DFT results

Experiment gives ThP2O7 (Pa-3) a density of 4.06 g/cm³ (α, cubic, powder). r²SCAN gives alpha-thorium pyrophosphate a shear elastic modulus of 30.1 GPa, an elastic modulus (E) of 83.0 GPa, a Poisson ratio of 0.38, a density of 3.72 g/cc, a bulk modulus B of 114 GPa and an elastic anisotropy (universal index) of 0.67.
r²SCAN gives Ba3Pt7Al2 (R-3m, No. 166) an elastic modulus c11 of 173 GPa, an elastic modulus c12 of 74.3 GPa, an elastic modulus c13 of 80.0 GPa, an elastic modulus c33 of 173 GPa, an elastic modulus c44 of 38.8 GPa and an elastic modulus c14 of 7.5 GPa.
r²SCAN predicts that HfNbZn4 (F-43m, No. 216) has a Zn–Zn nearest-neighbor distance of 2.53 Å, a nearest-neighbour bond length d(Hf–Zn) of 2.98 Å and a nearest-neighbour bond length d(Nb–Zn) of 2.98 Å.
r2SCAN+rVV10 shifted to the HSE06 gap predicts that InSbSeS2 (P21/m) has a long-wavelength refractive index of 3.14, a high-frequency dielectric constant of 9.88, an optical constant n at 589 nm of 4.10, an optical birefringence (λ → ∞) of 0.363, a 589 nm birefringence of 1.269 and a direct absorption onset at α = 1 μm⁻¹ of 1.91 eV.
r²SCAN gives Au5GeBi (P4/mmm, No. 123) a N(EF) with SOC of 0.46 per eV per atom.
r²SCAN gives VCr2Mn3 (P4/mmm, No. 123) a cell volume per atom of 14 Å³ per atom.
r²SCAN gives Hf3Se4 (P63/m, No. 176) an unscreened plasma frequency of 2.00 eV, a root-mean-square Fermi velocity of 4.37 ×10⁵ m/s, a ρ0 × λ of 55.7 ×10⁻¹⁶ Ω m², a minimum plasma energy ħω_p of 1.65 eV, a ħω_p (max) of 2.15 eV and a ρλ product along the best axis of 48.3 ×10⁻¹⁶ Ω m².
r²SCAN gives Hf3NiP2 (Pnma, No. 62) a N(EF) with SOC of 0.44 per eV per atom and an E_coh (SOC) of 6.03 eV/atom.
r2SCAN shifted to the HSE06 gap predicts that LaWB4 (Pbam, No. 55) has a calculated absorption onset relative to the band gap of 0.15 eV, a direct absorption onset at α = 10 μm⁻¹ of 0.95 eV, a direct contribution to the absorption coefficient at 589 nm of 45 per μm and a photovoltaic efficiency limit of a 0.5 μm film from direct optical transitions of 10.4 %.
r²SCAN predicts that Sr4GaBi (C2/c, No. 15) has a total ms (with SOC) of 0.93 μB per formula unit.
r2SCAN+U gives BaLaFeO4 (Pnma, No. 62) a Fe 3d orbital occupancy per atom of 5.7, an occupied Fe 3d band center relative to the valence band maximum of -5.40 eV, an O 2p orbital occupancy per atom of 5.1 and an occupied O 2p band center relative to the valence band maximum of -2.15 eV.
Experimentally, MnAlF5 (Ama2) has a density of 3.52 g/cm³ (pycnometry). r2SCAN+U gives MnAlF5 (Immm, No. 71) a density of 3.44 g/cc.
r²SCAN predicts that Li3TlMg4F12 (Im-3, No. 204) has an energy spacing of the two uppermost valence bands of 2.53 eV.
r²SCAN predicts that V8C3N2 (C2/m, No. 12) has a real part of the dielectric function at 633 nm of 2.7 and an optical dielectric constant (imaginary part, 633 nm) of 27.
r2SCAN+U gives Co3CrO8 (Cc, No. 9) an elastic modulus c11 of 297 GPa, an elastic modulus c12 of 121 GPa, an elastic modulus c13 of 99.7 GPa, an elastic modulus c22 of 300 GPa, an elastic modulus c23 of 99.4 GPa and an elastic modulus c33 of 229 GPa.
r²SCAN gives HoCoSn (Pnma) a mean Bader basin volume V_Bader of Ho of 17.3 Å3, a mean Bader basin volume V_Bader of Co of 17.6 Å3 and a mean Bader basin volume V_Bader of Sn of 27.0 Å3.
r²SCAN predicts that RbCaGaF6 (Imma, No. 74) has a heat of formation of -3.4 eV/atom.
r²SCAN predicts that MgPd6Ag2 (P42/mnm, No. 136) has a Pd 4d partial density of states at the Fermi level per eV per Pd atom of 0.82 and an Ag 4d partial density of states at the Fermi level per eV per Ag atom of 0.10.
r2SCAN+rVV10 gives C12H8F2N2 (P21/c, No. 14) an effective mass of electrons of 6.90 mₑ.
r2SCAN+rVV10 gives Ge(N2H6)F6·H2O (Pnma, No. 62) a hole mass along the b-axis of 2.7 mₑ and a c-axis hole effective mass of 6.4 mₑ.
r2SCAN+U gives chromium antimonate (I-4m2, No. 119) a cell volume per atom of 12 Å³ per atom.
r²SCAN gives PZT 50/50 (R3, No. 146) a ratio of bulk to shear moduli (K/G) of 2.86, a longitudinal sound velocity vL of 4.12 km/s, a shear-wave speed cs of 2.01 km/s, a Debye velocity of 2.26 km/s, a θD of 282 K and a κL,min of 0.79 W/(m·K).
r2SCAN+U+rVV10 gives Tl2AgVCl6 (C2/m) an EFG Vzz (Tl) of 0.70 ×10²¹ V/m², an electric field gradient asymmetry η at the thallium nucleus of 0.45, an EFG Vzz (Ag) of -2.32 ×10²¹ V/m², an electric field gradient asymmetry η at the silver nucleus of 0.09, an EFG Vzz (V) of 6.98 ×10²¹ V/m² and an electric field gradient asymmetry η at the vanadium nucleus of 0.60.
r²SCAN gives TiV5Mo6 (Immm, No. 71) (remark: metallic, and in good metals electrons carry most of the heat) a ratio of bulk to shear moduli (K/G) of 4.83, a longitudinal sound velocity vL of 5.85 km/s, a shear-wave speed cs of 2.36 km/s, a Debye velocity of 2.67 km/s, a θD of 326 K and a κL,min of 0.99 W/(m·K).
r²SCAN gives Ca3Ga2Si2 (C2/m, No. 12) a Ga 4s orbital occupancy per atom of 1.1, an occupied Ga 4s band center relative to the Fermi level of -7.06 eV, a Ga 4p orbital occupancy per atom of 2.8, an occupied Ga 4p band center relative to the Fermi level of -2.74 eV, a Si 3p orbital occupancy per atom of 3.6 and an occupied Si 3p band center relative to the Fermi level of -2.31 eV.
r²SCAN predicts that CaAg2Au10 (Fmmm, No. 69) has a cell volume per atom of 19 Å³ per atom.
r²SCAN predicts that Ca6In5Al (Cmmm, No. 65) has a hyperbolic spectral bandwidth Δ(ħω) of 0.00 eV and an average imaginary part of the interband relative permittivity (800–2500 nm) of 12.
r²SCAN gives Cu4AgZn2 (Immm) a Cu 3d partial density of states at the Fermi level per eV per Cu atom of 0.096, an Ag 4d partial density of states at the Fermi level per eV per Ag atom of 0.038 and a Zn 3d partial density of states at the Fermi level per eV per Zn atom of 0.006.
r2SCAN shifted to the HSE06 gap predicts that CaPaWO6 (P-31c) has a refractive index at 589 nm (E ⊥ c) of 2.65 and a real part of the refractive index for E ∥ c at 589 nm of 1.86.
r2SCAN+U predicts that In2CrF8 (C2/m) has an In 5s orbital occupancy per atom of 0.4, an occupied In 5s band center relative to the valence band maximum of -8.96 eV, an In 5p orbital occupancy per atom of 0.5, an occupied In 5p band center relative to the valence band maximum of -7.31 eV, a Cr 3d orbital occupancy per atom of 4.3 and an occupied Cr 3d band center relative to the valence band maximum of -1.68 eV.
r²SCAN predicts that Ti2Se3 (Cc, No. 9) has a Ti 3d orbital occupancy per atom of 2.8, an occupied Ti 3d band center relative to the Fermi level of -2.74 eV, a Se 4p orbital occupancy per atom of 4.6 and an occupied Se 4p band center relative to the Fermi level of -3.90 eV.
HSE gives Ga2VBr8 (C2/m, No. 12) a max. abs. magnetic moment per V atom (within atomic spheres) of 2.58 Bohr magnetons.